DFT results

r2SCAN with HSE06 band edges gives a Sc-for-Zr substitution (Sc_Zr) in zirconium oxide (ZrO2) (Pca2_1) (with the pure elements as reservoirs) (remark: not checked against measurements) a formation energy (E_F = E_g/2) of 0.80 eV and a stable charge state q at midgap E_F of -1 e.

rev-vdW-DF2 with HSE06 band edges gives Ga on Cd's site in wurtzite CdS (P63mc) (with the pure elements as reservoirs) (remark: not checked against measurements) a formation energy (E_F = E_g/2) of -0.52 eV and a stable charge state q at midgap E_F of 1 e.

r2SCAN+rVV10 with HSE06 band edges gives a C-for-O substitution (C_O) in tetragonal stannous oxide (with the pure elements as reservoirs) (remark: an unsure finite-size correction; not checked against measurements) a formation energy (E_F = E_g/2) of 6.32 eV and a stable charge state q at midgap E_F of -1 e.

HSE gives an As-for-N substitution (As_N) in sinoite (disilicon dinitride oxide) (with the pure elements as reservoirs) (remark: not checked against measurements) a formation energy (E_F = E_g/2) of 5.02 eV, a stable charge state q at midgap E_F of 0.00 e, a defect formation energy at the valence band maximum (q = +2) of 3.62 eV, a defect formation energy at the valence band maximum (q = +1) of 4.11 eV, a defect formation energy at the valence band maximum (q = 0) of 5.02 eV and a defect formation energy at the valence band maximum (q = -2) of 16.09 eV.

rev-vdW-DF2 with HSE06 band edges predicts that Hf on Bi's site in BiSbTe3 (P2/m) (an ordered alloy, with the pure elements as reservoirs) (remark: an unsure finite-size correction; not checked against measurements) has a formation energy (E_F = E_g/2) of -1.33 eV and a stable charge state q at midgap E_F of 1 e.

HSE gives an Ag-for-Sn substitution (Ag_Sn) in rutile stannic oxide (P4_2/mnm) (with the pure elements as reservoirs) (remark: not checked against measurements) a formation energy (E_F = E_g/2) of 7.82 eV, a stable charge state q at midgap E_F of -1 e, a defect formation energy at the valence band maximum (q = +1) of 6.97 eV, a defect formation energy at the valence band maximum (q = 0) of 7.85 eV, a defect formation energy at the valence band maximum (q = -1) of 9.26 eV and a defect formation energy at the valence band maximum (q = -2) of 12.05 eV.

r2SCAN with HSE06 band edges gives an interstitial P atom (P_i) in boron carbide (B4C) (Cm) (with the pure elements as reservoirs) (remark: a lower state may be missing; not checked against measurements) a formation energy (E_F = E_g/2) of 6.67 eV and a stable charge state q at midgap E_F of 0.00 e.

HSE predicts that an interstitial Cl atom (Cl_i) in wurtzite aluminum nitride (P6_3mc) (with the pure elements as reservoirs) (remark: a lower state may be missing; not converged with the cell's size; not checked against measurements) has a formation energy (E_F = E_g/2) of 7.08 eV, a stable charge state q at midgap E_F of 1 e, a defect formation energy at the valence band maximum (q = +1) of 4.28 eV and a defect formation energy at the valence band maximum (q = -1) of 10.44 eV.

HSE gives an interstitial Au atom (Au_i) in h-boron nitride (with the pure elements as reservoirs) (remark: a lower state may be missing; not checked against measurements) a formation energy (E_F = E_g/2) of 4.91 eV, a stable charge state q at midgap E_F of 1 e, a defect formation energy at the valence band maximum (q = +1) of 2.16 eV, a defect formation energy at the valence band maximum (q = 0) of 5.55 eV and a defect formation energy at the valence band maximum (q = -1) of 9.20 eV.

rev-vdW-DF2 with HSE06 band edges gives a Sn-for-Sb substitution (Sn_Sb) in indium(III) antimonide-I (with the pure elements as reservoirs) (remark: an unsure finite-size correction; not checked against measurements) a formation energy (E_F = E_g/2) of 0.74 eV and a stable charge state q at midgap E_F of -1 e.

HSE predicts that a Zn-for-Hf substitution (Zn_Hf) in 1T-hafnium disulphide (P-3m1) (with the pure elements as reservoirs) (remark: a hybrid suits this metal reservoir poorly; not checked against measurements) has a formation energy (E_F = E_g/2) of 5.14 eV, a stable charge state q at midgap E_F of -2 e, a defect formation energy at the valence band maximum (q = 0) of 5.82 eV and a defect formation energy at the valence band maximum (q = -2) of 6.98 eV.

HSE gives a Si-for-Ba substitution (Si_Ba) in tetragonal barium titanium oxide (with the pure elements as reservoirs) (remark: the perfect host is probably unstable at 0 K; not checked against measurements) a formation energy (E_F = E_g/2) of 1.63 eV, a stable charge state q at midgap E_F of 2 e, a defect formation energy at the valence band maximum (q = +2) of -1.74 eV, a defect formation energy at the valence band maximum (q = +1) of 1.29 eV and a defect formation energy at the valence band maximum (q = 0) of 4.60 eV.

HSE predicts that a Cu-for-Li substitution (Cu_Li) in ferroelectric LN (R3c) (with the pure elements as reservoirs) (remark: not checked against measurements) has a formation energy (E_F = E_g/2) of 2.79 eV, a stable charge state q at midgap E_F of 1 e, a defect formation energy at the valence band maximum (q = +4) of -1.95 eV, a defect formation energy at the valence band maximum (q = +3) of -1.73 eV, a defect formation energy at the valence band maximum (q = +2) of -1.38 eV and a defect formation energy at the valence band maximum (q = +1) of 0.17 eV.

rev-vdW-DF2 with HSE06 band edges predicts that a Ge-for-P substitution (Ge_P) in zincblende boron phosphide (F-43m) (with the pure elements as reservoirs) (remark: not checked against measurements) has a formation energy (E_F = E_g/2) of 1.87 eV and a stable charge state q at midgap E_F of -1 e.

r2SCAN with HSE06 band edges + a polaron self-interaction correction gives a K-for-Al substitution (K_Al) in InAl7N8 (Cm) (an ordered alloy, on the 2a site with 4 N neighbours at a mean 1.91 Å, with the pure elements as reservoirs) (remark: a lower state may be missing; not converged with the cell's size; not checked against measurements) a formation energy (E_F = E_g/2) of 7.74 eV and a stable charge state q at midgap E_F of -1 e.

r2SCAN with HSE06 band edges predicts that Gd on Ta's site in B-Ta2O5 (C2/c) (with the pure elements as reservoirs) (remark: the guest's 4f shell is frozen; not checked against measurements) has a formation energy (E_F = E_g/2) of 1.64 eV and a stable charge state q at midgap E_F of -2 e.

rev-vdW-DF2 with HSE06 band edges predicts that an interstitial B atom (B_i) in indium gallium zinc oxide (ZnInGaO4) (R3m) (with the pure elements as reservoirs) (remark: a lower state may be missing; an unsure finite-size correction; not checked against measurements) has a formation energy (E_F = E_g/2) of -2.83 eV and a stable charge state q at midgap E_F of 3 e.

HSE predicts that a Mo-for-Mg substitution (Mo_Mg) in normal spinel magnesium aluminum oxide (with the pure elements as reservoirs) (remark: a hybrid suits this metal reservoir poorly; not checked against measurements) has a formation energy (E_F = E_g/2) of 5.30 eV, a stable charge state q at midgap E_F of 2 e, a defect formation energy at the valence band maximum (q = +4) of -4.62 eV, a defect formation energy at the valence band maximum (q = +3) of -3.47 eV, a defect formation energy at the valence band maximum (q = +2) of -1.88 eV and a defect formation energy at the valence band maximum (q = +1) of 2.10 eV.

r2SCAN with HSE06 band edges gives a Ti-for-B substitution (Ti_B) in Al7BN8 (Cm) (an ordered alloy, with the pure elements as reservoirs) (remark: not converged with the cell's size; not checked against measurements) a formation energy (E_F = E_g/2) of -2.58 eV and a stable charge state q at midgap E_F of 1 e.

r2SCAN with HSE06 band edges gives an interstitial Fe atom (Fe_i) in B20 ruthenium monosilicide (with the pure elements as reservoirs) (remark: an unsure finite-size correction; a lower state may be missing; not checked against measurements) a formation energy (E_F = E_g/2) of 4.14 eV and a stable charge state q at midgap E_F of 0.00 e.

rev-vdW-DF2 with HSE06 band edges gives a Ge-for-P substitution (Ge_P) in zincblende aluminium phosphide (with the pure elements as reservoirs) (remark: not checked against measurements) a formation energy (E_F = E_g/2) of 2.40 eV and a stable charge state q at midgap E_F of -1 e.

rev-vdW-DF2 with HSE06 band edges predicts that a S-for-N substitution (S_N) in YAl3N4 (Cm) (an ordered alloy, on the 2a site with 4 Al neighbours at a mean 2.02 Å, with the pure elements as reservoirs) (remark: not converged with the cell's size; not checked against measurements) has a formation energy (E_F = E_g/2) of -0.80 eV and a stable charge state q at midgap E_F of 1 e.

HSE predicts that an interstitial Si atom (Si_i) in orthorhombic tantalum(V) nitride (with the pure elements as reservoirs) (remark: a lower state may be missing; not checked against measurements) has a formation energy (E_F = E_g/2) of -1.90 eV, a stable charge state q at midgap E_F of 4 e and a defect formation energy at the valence band maximum (q = +4) of -6.44 eV.

HSE gives an interstitial P atom (P_i) in hafnon (hafnium orthosilicate) (with the pure elements as reservoirs) (remark: a lower state may be missing; not checked against measurements) a formation energy (E_F = E_g/2) of 6.42 eV, a stable charge state q at midgap E_F of 3 e, a defect formation energy at the valence band maximum (q = +3) of -4.40 eV, a defect formation energy at the valence band maximum (q = +1) of 3.13 eV, a defect formation energy at the valence band maximum (q = -1) of 11.85 eV and a defect formation energy at the valence band maximum (q = -3) of 22.33 eV.